DFT-PBEsol gives Pt₂Li₃AgH₄ (C2, #5) (remark: doubtful: the cell and its end members may not have kept one structure) an energy of mixing from PtAg2H2 and PtLi2H2 in the Immm structure of 1.009 meV/atom.